Calculated properties

| compound | functional | distance to the nearest Au atom (at the easiest hop's saddle) [Å] | height above the clean surface's outermost atom (at the easiest hop's saddle) [Å] | Bader charge (at the easiest hop's saddle) [e] | magnitude of its Hirshfeld spin moment (at the easiest hop's saddle) [μB] |
|---|---|---|---|---|---|
| a single W adatom on Au(111) under 3% of biaxial tension | r2SCAN+rVV10 | 2.55 | 1.68 | 0.75 | 3.32 |